First-principles data

compound	symmetry	case	functional	remark	axial ⁹¹Zr hyperfine coupling b (A∥ = a + 2b) [MHz]
monoclinic ZrO2	P21/c	Mg on Zr's site next to N on O's site, charge +2, spin 1/2, on the O site with 3 Zr at a mean 2.09 Å, about C1 symmetry, nucleus: Zr with 7 O at 2.09 to 2.28 Å, 3.31 Å from the atom with the most spin	HSE	the isotropic part lacks core polarization	-2.80
HfZrO4	Pc	La on Hf's site next to Ta on Hf's site, polar orthorhombic phase, Hf and Zr in alternate (001) planes, charge -1, spin 1/2, about C1 symmetry, nucleus: Zr with 7 O at 2.04 to 2.26 Å, 3.45 Å from the atom with the most spin	PBEsol on HSE06 geometries	hardly checked against measurements for such a metal; the isotropic part lacks core polarization	-0.72